Within diffusion Monte Carlo on cohesion (with LDA's fixed nodes), calcium magnesium nitride in P-3m1 is found to have a diffusion Monte Carlo cohesive energy of 3.88 eV atom⁻¹. yttrium carbodiimide in R-3c was studied in diffusion Monte Carlo on cohesion (with LDA's fixed nodes), where its diffusion Monte Carlo cohesive energy equals 6.38 eV atom⁻¹.